- Sb$_{2}$AsSe$_{2}$ in C2/m, 2D sheet, number of layers: 1: PBEsol+D3(BJ) EA 3.42 eV
- TiTaMo$_{3}$(010) slab in Fmm2, 6.8 Å thick: PBEsol vacuum work function 4.81 eV
- Mg$_{4}$Au$_{2}$In in R$\bar{3}$m: PBEsol lowest optical-branch frequency at the BZ center (negative for an imaginary mode) 53.12 cm^-1
- Cu₂HgSSe₃Sn in #8, Ge_{Sn}, 1 of 4 replaced: revPBE0+SOC calculated maximum gap around the Fermi energy 1.144 eV, calculated energy gap between occupied and unoccupied states 1.144 eV
- BaCF in C2/m, nitrogen-on-carbon substitution (NC), 1 in every 8 substituted: HLE17 calculated maximum gap around the Fermi energy 3.642 eV, calculated energy gap between occupied and unoccupied states 0.000 eV
- AgRhF5 in C2/c, neutral F vacancy (site 2 of 3), 28-atom cell, from the pure elements: r2SCAN ΔE$_{f}$ 2.79 eV
- Si$_{6}$C$_{5}$Ge in C222: B3LYP calculated maximum gap around the Fermi energy 1.647 eV, calculated energy gap between occupied and unoccupied states 1.647 eV
- ZrTi$_{3}$N$_{2}$ in Amm2, neutral vacancy on the nitrogen sublattice (VN) (next to 5 Ti and 1 Zr), relative to the pure elements, supercell of 24 atoms: r2SCAN ΔE$_{f}$ 4.45 eV
- Nb$_{4}$W$_{2}$Mo$_{3}$ in P$\bar{3}$m1, scandium-on-niobium substitution (ScNb) (14-fold site), 1 in every 16 substituted: PBEsol (remark: doubtful: the average over energy may be far from the value at the Fermi level itself, and can even change the other way) average DOS within approximately ±0.4 eV of the Fermi level 0.655 states/eV per atom
- Ti$_{3}$TaAl$_{4}$ in P4/mmm, silicon-on-aluminum substitution (SiAl) (next to 4 Al and 8 Ti), 1 in every 16 substituted: r²SCAN-L (remark: doubtful: it includes the strain energy of another functional's geometry) substitution energy E$_{sub}$ -0.16 eV
- MgCdSSe(110) slab in P4/mmm, 10.9 Å thick: HSE06 EA 4.46 eV
- AlSiO$_{3}$ in P$\bar{3}$1m: SevenNet-l3i5 (machine-learned potential) B$_{0}$ 120 GPa